Relaxed structures from a DFT study of an O vacancy near the interface of HfO2/SiO2 on Si(001) (model 2)

They can include metastable forms and reference structures, such as a clean host or a free molecule. Learned potentials proposed many of the starting structures, and made any amorphous part.

A reaction's end (H6Hf33O130Si122), relaxed in r2SCAN:
291
Lattice="10.8885 0 0 0 10.8885 0 -0.2638 -0.329 39.0348" pbc="T T T"
O 7.941 8.001 0.223
O 2.737 8.086 0.279
O 2.657 2.597 0.377
Si 1.648 6.908 0.612
Si 9.018 9.189 0.581
Si 1.569 1.439 0.75
Si 7.357 1.642 0.652
Si 8.968 3.457 0.748
Si 6.828 6.894 0.701
Si 3.743 3.731 0.818
Si 3.838 9.207 0.771
Si 10.771 8.036 1.762
Si 5.459 2.538 1.876
Si 8.018 5.255 1.94
Si 10.765 2.546 1.984
Si 2.614 5.33 2.092
Si 5.36 8.047 2.112
Si 2.661 10.747 2.068
Si 8.087 10.775 2.065
Si 9.453 6.657 3.235
Si 4.083 1.227 3.343
Si 1.208 9.358 3.296
Si 9.507 1.167 3.421
Si 6.683 3.934 3.354
Si 1.199 3.961 3.373
Si 4.01 6.649 3.438
Si 6.69 9.455 3.43
Si 2.654 2.597 4.673
Si 8.085 2.572 4.699
Si 10.753 5.333 4.72
Si 2.592 8.031 4.704
Si 8.103 8.025 4.667
Si 5.353 5.271 4.766
Si 10.829 10.697 4.764
Si 5.339 10.777 4.799
Si 1.313 1.216 6.061
Si 6.729 1.246 6.111
Si 3.975 3.936 6.114
Si 9.412 3.947 6.082
Si 1.251 6.673 6.085
Si 6.735 6.667 6.061
Si 3.951 9.388 6.095
Si 9.435 9.362 6.103
Si 10.813 2.578 7.411
Si 5.343 8.015 7.423
Si 5.366 2.598 7.474
Si 2.614 5.32 7.456
Si 8.064 5.311 7.452
Si 10.795 8.017 7.473
Si 8.072 10.747 7.455
Si 2.623 10.755 7.471
Si 3.998 1.225 8.809
Si 9.448 1.229 8.799
Si 1.253 3.949 8.803
Si 6.713 3.978 8.848
Si 3.981 6.682 8.83
Si 9.425 6.654 8.823
Si 1.259 9.391 8.838
Si 6.703 9.367 8.799
Si 2.639 2.605 10.146
Si 5.343 10.729 10.146
Si 8.131 2.629 10.177
Si 5.336 5.334 10.212
Si 10.774 5.295 10.182
Si 2.624 8.043 10.22
Si 8.062 8.009 10.181
Si 10.756 10.729 10.184
Si 6.746 1.214 11.426
Si 1.253 1.24 11.458
Si 3.967 3.962 11.554
Si 9.463 3.983 11.635
Si 1.217 6.658 11.55
Si 6.714 6.68 11.591
Si 9.407 9.346 11.576
Si 4.001 9.418 11.579
Si 2.571 -0.074 12.848
Si 5.411 2.55 12.778
Si 0.012 2.582 12.915
Si 2.571 5.325 12.924
Si 8.034 10.77 12.851
Si 8.049 5.331 13.016
Si 10.744 7.967 12.982
Si 5.385 8.074 12.959
Si 9.465 1.2 14.147
Si 3.963 1.329 14.138
Si 3.958 6.703 14.242
Si 1.263 9.406 14.214
Si 6.676 3.846 14.268
Si 6.687 9.533 14.343
Si 1.337 3.905 14.406
Si 9.351 6.688 14.502
Si 4.956 4.954 15.397
Si 8.275 2.625 15.543
Si 3.392 3.176 15.509
Si 10.617 10.589 15.514
Si 10.481 4.906 15.63
Si 2.832 8.304 15.563
Si 4.951 10.655 15.555
Si 8.268 8.498 15.741
H 1.092 6.229 15.865
O 3.959 9.421 15.929
O 9.299 3.822 15.956
O 9.5 9.518 16.096
H 0.349 0.371 16.69
H 5.307 5.26 16.813
O 7.946 1.836 16.933
O 5.136 0.503 17.007
O 2.217 7.829 16.988
O 3.804 2.776 17.076
O 7.508 8.34 17.203
O 0.086 5.017 17.267
Si 1.217 6.547 17.348
Si 4.663 1.732 17.962
H 10.501 4.574 17.986
O -0.033 7.351 18.054
O 2.187 5.654 18.35
Si 7.574 1.45 18.463
Si 7.574 9.099 18.64
O 7.535 10.708 18.568
O 6.08 2.104 18.7
O 4.015 7.346 19.066
O 3.574 1.45 19.155
O 8.914 8.593 19.404
O 4.176 9.906 19.375
O 8.681 2.031 19.499
Si 10.366 7.861 19.492
Si 3.087 6.126 19.595
O 6.369 8.513 19.579
Si 4.78 8.498 19.878
Si 3.64 0.268 20.221
O 4.139 5.058 20.186
O 0.604 8.718 20.209
O 9.976 6.551 20.45
O 10.491 3.776 20.494
O 6.75 5.754 20.706
Si 9.675 2.37 20.768
O 2.025 6.511 20.802
O 2.23 10.708 20.933
O -0.137 1.119 20.954
Si 5.387 5.056 21.224
O 4.235 8.34 21.416
O 4.587 0.636 21.46
O 5.576 3.513 21.637
Hf 8.254 6.689 21.579
Hf 1.957 8.449 21.661
O 7.001 10.447 21.74
Hf 0.256 5.236 21.776
Si 1.018 0.495 21.894
O 8.793 2.413 22.138
O 9.1 8.613 22.221
Si 5.684 0.181 22.511
O 6.812 7.901 22.586
O 0.664 9.962 22.647
O 9.183 5.433 22.702
O 5.05 5.71 22.739
Si 7.686 9.299 22.67
O 1.653 1.539 22.908
O 0.57 7.297 22.907
O -0.004 3.709 23.02
O 2.049 4.992 23.077
O 6.061 1.457 23.452
O 2.902 8.149 23.489
Hf 5.408 3.519 23.573
Hf 4.912 7.688 23.583
O 5.36 9.931 23.65
Hf 9.119 3.296 23.883
Hf 10.387 8.806 23.994
Hf 1.619 3.166 24.085
O 8.067 9.951 24.107
O 7.206 3.957 24.233
O 3.687 2.789 24.281
Hf 1.97 6.519 24.43
O 8.965 7.664 24.934
O 3.821 6.508 25.146
Hf 6.68 0.364 25.219
O 8.274 1.825 25.225
O -0.127 2.383 25.16
O 6.144 7.491 25.239
O 0.654 5.182 25.31
O 0.055 10.206 25.386
O 0.669 7.785 25.57
O 5.232 4.351 25.826
O 9.101 4.452 25.874
O 5.838 1.932 26.135
O 2.048 3.302 26.109
Hf 9.986 6.302 26.096
Hf 9.814 0.8 26.254
Hf 3.932 2.725 26.387
Hf 7.18 3.577 26.366
Hf 7.532 8.531 26.375
O 5.704 10.014 26.423
O 8.218 10.466 26.542
Hf 5.182 6.275 26.727
Hf 0.228 3.675 26.99
Hf 1.206 9.388 27.124
O 3.355 0.955 27.241
O 3.106 8.771 27.197
O 8.986 7.534 27.44
O 6.856 5.213 27.499
O 9.74 2.291 27.648
O -0.171 5.506 27.835
O 6.307 7.752 27.793
O 0.085 0.03 27.853
Hf 4.496 10.112 28.111
O 3.845 6.191 28.227
O 7.25 2.779 28.277
O 3.881 3.49 28.291
O 0.756 7.974 28.442
O 1.121 2.701 28.503
O 6.474 10.11 29.048
Hf 2.908 1.879 29.152
O 2.333 10.01 29.184
Hf 9.933 7.097 29.268
Hf 2.731 7.706 29.254
O 4.614 0.821 29.425
Hf 10.527 1.351 29.42
Hf 7.176 4.475 29.492
O 8.625 0.754 29.633
Hf 6.613 1.258 29.554
O 4.478 8.592 29.614
O 8.887 5.414 29.718
Hf 6.433 8.12 29.826
Hf 4.144 4.776 29.98
O 5.949 6.024 29.963
O 8.57 8.413 30.04
O 5.654 3.188 30.236
O 1.521 1.231 30.469
O 2.728 6.029 30.51
O 2.906 3.27 30.785
O 10.514 10.462 30.786
O 10.506 2.822 31.013
O -0.157 6.413 30.98
O 1.814 8.206 31.072
Hf 1.646 10.175 31.171
Hf 8.535 10.303 31.237
O 7.854 3.78 31.341
O 7.005 1.09 31.496
Hf 9.706 4.689 31.548
O 6.801 9.155 31.646
Hf 1.395 2.709 32.003
O 4.962 4.752 32.115
O 3.391 10.357 32.051
Hf 1.549 6.512 32.243
Hf 6.137 2.873 32.294
O 0.804 4.563 32.472
O 5.349 7.441 32.617
O 4.655 1.635 32.827
O 1.147 0.737 32.903
Si 6.192 8.742 33.107
Si 4.741 6.009 33.153
O 8.858 10.346 33.214
Si 4.202 0.151 33.255
O 9.015 5.354 33.26
O 3.17 6.214 33.36
O 0.578 7.589 33.583
O 5.353 9.984 33.715
O 7.407 8.43 34.147
O 6.541 3.319 34.167
Si 1.69 0.925 34.422
O 1.608 2.621 34.381
O 3.179 0.35 34.542
O 5.612 5.763 34.482
Si 8.551 9.536 34.588
Si 9.249 5.135 34.832
O 10.206 3.811 34.996
Si 0.036 7.641 35.087
Si 6.394 4.54 35.195
O 9.918 8.909 35.214
Si 0.816 3.569 35.525
O 10.028 6.362 35.507
O 0.784 0.401 35.642
O 7.882 4.962 35.666
O 1.637 4.91 35.77
O 7.907 10.39 35.829
O 1.326 7.547 36.106
O 5.496 4.272 36.513
Si 1.934 6.178 36.755
O 0.749 2.668 36.866
O 3.552 6.193 36.943
Si 0.25 1.127 37.003
O 9.538 1.075 37.094
Si 8.357 -0.021 37.304
Si 4.689 5.197 37.56
O 7.136 0.69 38.13
O 1.156 5.9 38.169
O 8.989 9.648 38.195
O 0.866 0.465 38.338
H 9.085 3.514 38.398
O 5.757 6.07 38.409
O 3.935 4.127 38.486
H 4.208 9.476 38.602

A reaction's end (H4Hf33O129Si122), relaxed in r2SCAN:
288
Lattice="10.8885 0 0 0 10.8885 0 -0.2638 -0.329 39.0348" pbc="T T T"
O 7.987 8.032 0.223
O 2.787 8.113 0.282
O 2.706 2.626 0.376
Si 1.694 6.94 0.618
Si 9.062 9.221 0.58
Si 7.401 1.674 0.66
Si 9.018 3.487 0.748
Si 6.869 6.926 0.693
Si 1.613 1.473 0.754
Si 3.785 3.764 0.827
Si 3.887 9.237 0.768
Si 10.82 8.072 1.762
Si 5.509 2.574 1.881
Si 8.066 5.288 1.931
Si 10.816 2.583 1.99
Si 2.66 5.363 2.101
Si 5.41 8.081 2.111
Si 2.712 10.78 2.064
Si 8.139 10.808 2.069
Si 9.504 6.689 3.231
Si 4.136 1.257 3.342
Si 1.263 9.391 3.294
Si 9.563 1.2 3.424
Si 1.25 3.994 3.38
Si 6.74 3.969 3.355
Si 4.065 6.681 3.439
Si 6.744 9.485 3.43
Si 2.712 2.63 4.673
Si 8.146 2.61 4.702
Si 10.807 5.371 4.72
Si 2.65 8.066 4.701
Si 8.161 8.058 4.665
Si 5.414 5.307 4.766
Si 0.002 10.732 4.765
Si 5.395 10.809 4.799
Si 1.377 1.248 6.063
Si 6.79 1.279 6.106
Si 4.039 3.967 6.11
Si 9.478 3.985 6.088
Si 1.312 6.709 6.082
Si 6.798 6.701 6.062
Si 4.009 9.417 6.097
Si 9.496 9.395 6.099
Si -0.003 2.614 7.412
Si 2.681 5.354 7.447
Si 5.408 8.049 7.423
Si 8.136 10.783 7.448
Si 5.433 2.631 7.471
Si 8.131 5.351 7.456
Si -0.028 8.055 7.469
Si 2.688 10.789 7.474
Si 4.075 1.254 8.809
Si 9.513 1.267 8.791
Si 1.337 3.981 8.803
Si 6.787 4.005 8.846
Si 4.054 6.703 8.825
Si 9.496 6.698 8.824
Si 1.318 9.43 8.839
Si 6.769 9.406 8.794
Si 2.731 2.637 10.149
Si 8.205 2.659 10.181
Si -0.042 5.324 10.168
Si 5.414 5.352 10.211
Si 2.697 8.075 10.197
Si 8.132 8.063 10.178
Si 5.427 10.772 10.156
Si 10.814 10.778 10.186
Si 1.318 1.294 11.449
Si 6.832 1.252 11.456
Si 1.298 6.688 11.517
Si 4.085 3.958 11.576
Si 9.544 4.013 11.629
Si 6.798 6.71 11.569
Si 4.072 9.445 11.556
Si 9.448 9.421 11.589
Si 2.641 -0.036 12.809
Si 8.098 -0.043 12.935
Si 0.097 2.635 12.93
Si 5.54 2.565 12.866
Si 2.664 5.34 12.87
Si -0.083 8.011 12.911
Si 5.468 8.102 12.921
Si 8.135 5.366 12.997
Si 1.309 9.442 14.134
Si 4.035 1.296 14.153
Si 9.571 1.294 14.232
Si 4.068 6.687 14.165
Si 6.846 3.901 14.351
Si 1.448 3.973 14.39
Si 9.458 6.729 14.433
Si 6.711 9.536 14.367
Si 5.039 4.965 15.394
Si 2.79 8.187 15.409
Si 3.473 3.175 15.484
Si 10.698 10.586 15.518
Si 4.88 10.531 15.593
Si 8.524 2.797 15.698
Si 10.698 5.094 15.653
Si 8.339 8.488 15.7
O 3.863 9.296 15.992
O 9.56 9.52 16.072
O 9.594 3.962 16.188
O 1.916 7.438 16.575
H 0.469 0.289 16.715
H 5.305 5.315 16.819
O 5.067 0.409 17.024
O 8.073 1.925 17.006
O 3.851 2.767 17.056
O 7.571 8.274 17.149
Si 0.975 6.319 17.295
Si 4.648 1.68 17.948
O 10.695 7.122 18.111
O 1.972 5.477 18.318
Si 7.583 1.395 18.465
O 7.522 10.639 18.489
Si 7.497 9.022 18.589
O 6.077 2.029 18.662
O 3.753 7.292 18.893
O 3.54 1.423 19.127
O 4.009 9.844 19.271
O 6.186 8.444 19.388
Si 2.931 6.024 19.511
Si 10.234 7.745 19.525
O 8.768 8.469 19.454
O 8.62 1.906 19.588
Si 4.598 8.41 19.71
O 4.079 5.057 20.109
Si 3.569 0.211 20.165
O 0.5 8.628 20.163
O 10.418 3.689 20.542
O 9.874 6.474 20.528
O 6.691 5.662 20.717
O 1.896 6.386 20.748
Si 9.615 2.285 20.829
O 2.168 10.657 20.898
O 10.7 1.046 21.014
Si 5.292 4.992 21.192
O 4.083 8.202 21.253
O 4.562 0.552 21.373
O 5.447 3.439 21.6
Hf 8.169 6.578 21.644
Hf 1.896 8.345 21.59
Hf 0.2 5.142 21.774
O 6.928 10.361 21.796
Si 0.992 0.417 21.909
O 8.733 2.333 22.201
O 9.017 8.569 22.314
Si 5.554 0.051 22.511
O 6.716 7.799 22.556
O 0.649 9.862 22.625
O 4.96 5.623 22.716
Si 7.571 9.198 22.726
O 9.109 5.316 22.761
O 1.635 1.434 22.946
O 0.502 7.194 22.89
O -0.036 3.613 23.023
O 2.01 4.9 23.074
O 2.813 8.024 23.406
O 5.913 1.315 23.492
Hf 5.336 3.467 23.543
O 5.082 9.741 23.5
Hf 4.826 7.633 23.568
Hf 9.081 3.284 23.902
Hf 10.409 8.713 23.975
Hf 1.577 3.085 24.092
O 7.128 3.879 24.216
O 7.743 9.794 24.222
O 3.645 2.746 24.304
Hf 1.918 6.431 24.414
O 8.941 7.628 24.909
O -0.156 2.352 25.189
O 3.747 6.502 25.164
O 6.079 7.464 25.214
Hf 6.658 0.423 25.288
O 8.244 1.817 25.26
O 0.562 5.142 25.288
O -0.012 10.159 25.368
O 0.652 7.738 25.561
O 5.181 4.374 25.817
O 9.026 4.442 25.882
O 2.011 3.328 26.109
Hf 9.931 6.279 26.1
O 5.792 1.965 26.199
Hf 9.797 0.778 26.28
Hf 7.501 8.542 26.296
Hf 3.891 2.762 26.409
Hf 7.119 3.608 26.372
O 5.646 10.042 26.407
O 8.195 10.469 26.57
Hf 5.136 6.299 26.731
Hf 0.195 3.663 27.003
Hf 1.168 9.359 27.101
O 3.074 8.808 27.189
O 3.328 0.995 27.272
O 8.958 7.554 27.418
O 6.799 5.234 27.506
O 9.728 2.274 27.669
O 0.086 0.019 27.849
O 10.68 5.499 27.833
O 6.285 7.784 27.754
Hf 4.46 10.147 28.117
O 3.813 6.229 28.244
O 7.245 2.809 28.284
O 3.855 3.538 28.306
O 0.741 7.966 28.44
O 1.109 2.709 28.511
O 6.452 10.148 29.031
Hf 2.906 1.924 29.183
O 2.324 10.004 29.215
Hf 9.908 7.115 29.258
Hf 2.712 7.744 29.277
O 4.598 0.848 29.444
Hf 10.525 1.353 29.432
Hf 7.154 4.501 29.497
O 8.615 0.77 29.643
Hf 6.602 1.283 29.557
O 4.473 8.617 29.607
O 8.862 5.441 29.719
Hf 6.433 8.158 29.782
Hf 4.132 4.822 29.994
O 5.937 6.064 29.962
O 8.566 8.448 30.024
O 5.634 3.217 30.239
O 1.521 1.251 30.485
O 2.721 6.067 30.534
O 2.887 3.312 30.804
O 10.506 10.485 30.796
O 10.496 2.837 31.015
O -0.168 6.426 30.968
O 1.788 8.227 31.095
Hf 1.64 10.194 31.193
Hf 8.524 10.322 31.244
O 7.839 3.802 31.342
O 6.988 1.111 31.499
Hf 9.693 4.707 31.545
O 6.798 9.155 31.638
Hf 1.382 2.732 32.016
O 4.958 4.789 32.121
O 3.389 10.368 32.066
Hf 6.123 2.9 32.296
Hf 1.531 6.527 32.255
O 0.782 4.582 32.481
O 5.311 7.481 32.657
O 4.632 1.669 32.817
O 1.146 0.76 32.919
Si 6.187 8.769 33.107
Si 4.724 6.036 33.17
O 8.852 10.369 33.219
Si 4.204 0.181 33.256
O 9.016 5.371 33.263
O 3.149 6.218 33.376
O 0.566 7.613 33.591
O 5.375 10.034 33.708
O 6.533 3.336 34.17
O 7.401 8.457 34.151
Si 1.7 0.952 34.433
O 1.615 2.648 34.388
O 5.605 5.779 34.491
O 3.19 0.379 34.55
Si 8.547 9.56 34.594
Si 9.253 5.155 34.836
O 10.214 3.835 35.007
Si 0.032 7.665 35.097
Si 6.395 4.558 35.198
O 9.914 8.932 35.222
Si 0.826 3.597 35.534
O 10.026 6.384 35.515
O 0.801 0.426 35.657
O 7.884 4.978 35.664
O 1.647 4.939 35.777
O 7.914 10.418 35.837
O 1.328 7.572 36.11
O 5.508 4.294 36.524
Si 1.951 6.209 36.756
O 0.766 2.698 36.876
O 3.572 6.227 36.937
Si 0.269 1.157 37.015
O 9.557 1.105 37.097
Si 8.379 0.007 37.308
Si 4.712 5.238 37.562
O 7.163 0.716 38.141
O 1.188 5.931 38.178
O 9.024 9.679 38.193
O 0.889 0.5 38.349
H 9.136 3.541 38.398
O 5.788 6.116 38.4
O 3.961 4.181 38.504
H 4.256 9.502 38.597

A reaction's end (H6Hf33O130Si122), relaxed in HSE06:
291
Lattice="10.8885 0 0 0 10.8885 0 -0.2638 -0.329 39.0348" pbc="T T T"
O 7.993 8.016 0.25
O 2.779 8.113 0.319
O 2.715 2.621 0.404
Si 1.69 6.94 0.649
Si 9.061 9.208 0.603
Si 7.406 1.664 0.689
Si 6.87 6.918 0.713
Si 1.621 1.471 0.771
Si 9.016 3.475 0.783
Si 3.795 3.756 0.849
Si 3.885 9.231 0.794
Si 10.817 8.065 1.79
Si 5.513 2.563 1.904
Si 10.82 2.572 2.011
Si 8.065 5.28 1.954
Si 2.664 5.356 2.118
Si 5.411 8.072 2.129
Si 2.712 10.774 2.084
Si 8.142 10.796 2.091
Si 9.505 6.678 3.249
Si 1.263 9.384 3.311
Si 4.139 1.246 3.358
Si 9.569 1.188 3.439
Si 1.255 3.985 3.395
Si 6.742 3.958 3.373
Si 6.745 9.474 3.447
Si 4.068 6.671 3.455
Si 2.716 2.62 4.683
Si 8.15 2.599 4.71
Si 10.81 5.36 4.731
Si 8.163 8.047 4.677
Si 2.652 8.057 4.71
Si 5.415 5.295 4.779
Si 0.004 10.721 4.78
Si 5.396 10.798 4.811
Si 1.381 1.238 6.069
Si 6.794 1.268 6.112
Si 4.041 3.955 6.119
Si 9.48 3.973 6.095
Si 1.315 6.698 6.088
Si 6.8 6.689 6.069
Si 4.011 9.406 6.104
Si 9.498 9.382 6.107
Si 0 2.602 7.413
Si 2.683 5.342 7.449
Si 5.409 8.036 7.425
Si 5.437 2.619 7.474
Si 8.133 5.339 7.459
Si -0.026 8.043 7.473
Si 2.691 10.777 7.477
Si 8.139 10.771 7.45
Si 4.079 1.241 8.808
Si 9.517 1.255 8.788
Si 1.339 3.968 8.8
Si 6.79 3.991 8.846
Si 4.056 6.69 8.823
Si 9.498 6.686 8.823
Si 1.321 9.418 8.838
Si 6.771 9.392 8.791
Si 2.733 2.624 10.142
Si 5.431 10.757 10.149
Si 8.21 2.647 10.175
Si -0.04 5.309 10.161
Si 5.416 5.338 10.206
Si 2.699 8.061 10.189
Si 8.134 8.052 10.173
Si 10.816 10.766 10.18
Si 6.838 1.236 11.443
Si 1.321 1.281 11.438
Si 1.298 6.674 11.504
Si 4.076 9.429 11.544
Si 4.084 3.945 11.567
Si 9.549 3.998 11.622
Si 6.803 6.693 11.558
Si 9.448 9.413 11.58
Si 2.643 -0.055 12.789
Si 5.543 2.55 12.843
Si 8.104 -0.05 12.927
Si 0.101 2.619 12.919
Si 2.658 5.324 12.856
Si -0.084 7.997 12.891
Si 5.47 8.082 12.904
Si 8.141 5.352 12.984
Si 4.041 1.277 14.123
Si 4.069 6.667 14.143
Si 1.31 9.425 14.109
Si 9.582 1.281 14.228
Si 6.85 3.877 14.323
Si 6.714 9.516 14.342
Si 1.449 3.954 14.377
Si 9.469 6.713 14.414
Si 3.471 3.152 15.448
Si 5.04 4.936 15.358
Si 2.792 8.172 15.381
Si 10.71 10.566 15.502
Si 10.704 5.077 15.645
Si 4.885 10.511 15.558
Si 8.53 2.793 15.679
Si 8.344 8.47 15.673
O 3.865 9.282 15.955
O 9.564 9.499 16.031
O 9.546 4 16.152
O 1.924 7.423 16.55
H 0.479 0.245 16.704
H 5.308 5.287 16.782
O 5.078 0.388 16.991
O 8.084 1.931 16.995
O 3.843 2.733 17.027
O 7.582 8.273 17.13
Si 0.986 6.311 17.277
Si 4.665 1.657 17.91
O 0.801 2.679 17.875
H 1.721 2.597 18.137
O 10.708 7.113 18.1
O 1.983 5.491 18.316
Si 7.602 1.389 18.445
O 7.558 10.634 18.477
O 6.087 2.004 18.631
H 0.381 3.14 18.609
Si 7.509 9.019 18.566
O 3.768 7.294 18.872
O 3.554 1.427 19.101
O 3.999 9.852 19.244
O 8.762 8.437 19.445
O 6.186 8.465 19.363
Si 2.943 6.039 19.501
Si 10.241 7.735 19.506
O 8.619 1.91 19.584
Si 4.598 8.423 19.682
Si 3.567 0.215 20.144
O 4.084 5.07 20.106
O 0.496 8.621 20.155
O 10.445 3.67 20.515
O 9.884 6.468 20.516
O 6.691 5.664 20.719
O 1.905 6.392 20.738
Si 9.611 2.282 20.826
O 2.162 10.676 20.871
O 10.683 1.039 21.031
Si 5.292 4.997 21.19
O 4.07 8.219 21.217
O 4.558 0.541 21.355
O 5.439 3.445 21.596
Hf 8.172 6.593 21.621
Hf 1.903 8.345 21.571
Hf 0.199 5.149 21.774
O 6.92 10.36 21.806
Si 0.994 0.419 21.898
O 8.728 2.358 22.188
O 9.003 8.584 22.327
Si 5.536 0.04 22.504
O 6.713 7.793 22.553
O 0.669 9.861 22.614
O 9.116 5.329 22.733
O 4.96 5.62 22.713
Si 7.55 9.196 22.737
O 1.635 1.436 22.933
O 0.503 7.192 22.884
O -0.041 3.613 23.009
O 1.993 4.903 23.072
O 2.818 7.998 23.38
O 5.885 1.3 23.491
Hf 5.332 3.465 23.537
O 5.056 9.723 23.473
Hf 4.828 7.627 23.574
Hf 9.077 3.299 23.895
Hf 10.417 8.715 23.961
Hf 1.569 3.083 24.083
O 7.122 3.881 24.211
O 7.694 9.787 24.233
O 3.637 2.77 24.304
Hf 1.919 6.434 24.409
O 8.949 7.648 24.908
O -0.163 2.365 25.182
O 3.745 6.52 25.169
O 6.078 7.468 25.221
Hf 6.655 0.441 25.291
O 8.243 1.829 25.252
O 0.559 5.156 25.292
O -0.025 10.164 25.357
O 0.655 7.747 25.547
O 5.18 4.392 25.82
O 9.02 4.457 25.866
O 2.002 3.332 26.098
Hf 9.93 6.292 26.099
O 5.785 1.994 26.178
Hf 9.796 0.79 26.274
Hf 7.5 8.558 26.289
Hf 3.887 2.789 26.411
Hf 7.115 3.623 26.368
O 5.644 10.065 26.412
O 8.193 10.486 26.555
Hf 5.138 6.314 26.742
Hf 0.194 3.672 26.999
Hf 1.147 9.359 27.088
O 3.053 8.852 27.188
O 3.333 1.031 27.283
O 8.969 7.576 27.411
O 6.797 5.243 27.505
O 9.733 2.281 27.661
O 0.083 0.027 27.837
O 10.662 5.503 27.827
O 6.296 7.798 27.751
Hf 4.449 10.175 28.122
O 3.807 6.258 28.247
O 7.239 2.825 28.281
O 3.848 3.568 28.308
O 0.74 7.973 28.438
O 1.107 2.716 28.509
O 6.444 10.168 29.035
Hf 2.91 1.956 29.189
O 2.33 10.016 29.24
Hf 9.901 7.128 29.261
Hf 2.704 7.775 29.286
O 4.601 0.875 29.44
Hf 10.527 1.362 29.433
Hf 7.151 4.516 29.499
O 8.617 0.781 29.647
Hf 6.606 1.299 29.56
O 4.477 8.635 29.59
O 8.853 5.465 29.731
Hf 6.434 8.185 29.777
Hf 4.13 4.851 30.002
O 5.935 6.078 29.954
O 8.564 8.465 30.024
O 5.636 3.237 30.241
O 1.523 1.27 30.489
O 2.723 6.099 30.536
O 2.883 3.336 30.805
O 10.505 10.516 30.808
O 10.497 2.854 31.01
O -0.171 6.438 30.968
O 1.775 8.249 31.104
Hf 1.641 10.217 31.206
O 7.838 3.816 31.339
Hf 8.523 10.345 31.262
O 6.999 1.13 31.499
Hf 9.692 4.722 31.548
O 6.802 9.164 31.646
Hf 1.376 2.75 32.016
O 4.964 4.808 32.121
O 3.38 10.385 32.09
Hf 6.127 2.918 32.301
Hf 1.528 6.543 32.256
O 0.776 4.597 32.473
O 5.32 7.491 32.672
O 4.65 1.673 32.818
O 1.158 0.792 32.932
Si 6.189 8.782 33.117
Si 4.726 6.049 33.176
O 8.846 10.38 33.236
Si 4.207 0.197 33.268
O 9.019 5.364 33.273
O 3.152 6.227 33.365
O 0.575 7.609 33.612
O 5.371 10.042 33.714
O 6.522 3.347 34.178
O 7.399 8.474 34.161
Si 1.709 0.979 34.448
O 1.611 2.669 34.408
O 5.594 5.782 34.499
O 3.2 0.413 34.562
Si 8.548 9.567 34.609
Si 9.248 5.159 34.846
O 10.211 3.845 35.027
Si 0.031 7.664 35.111
Si 6.386 4.565 35.207
O 9.917 8.934 35.221
O 10.014 6.391 35.522
Si 0.818 3.604 35.559
O 0.816 0.439 35.668
O 7.876 4.982 35.666
O 1.637 4.942 35.812
O 7.921 10.414 35.861
O 1.319 7.567 36.132
O 5.503 4.306 36.533
Si 1.942 6.21 36.789
O 0.753 2.699 36.892
Si 0.277 1.155 37.03
O 3.561 6.218 36.975
O 9.568 1.084 37.117
Si 8.384 -0.004 37.334
Si 4.712 5.235 37.586
O 7.175 0.712 38.169
O 1.177 5.942 38.208
O 9.02 9.666 38.218
O 0.904 0.506 38.362
H 9.13 3.525 38.432
O 5.788 6.109 38.422
O 3.985 4.165 38.528
H 4.25 9.491 38.618
